Simulation summary

Calculations on pseudowollastonite-type SrSiO3 with HSE06 yield a HSE06 frequency of the strongest IR mode of 1053 cm-1, an IR intensity of the strongest mode (HSE06) of 793 km/mol per formula unit, a total IR intensity per unit volume (HSE06) of 39.91 km/mol per Å³, a fraction of the total IR intensity in the strongest line (HSE06) of 27 % and a maximum phonon frequency ω_max at Γ (HSE06, no NAC) of 1156 cm-1.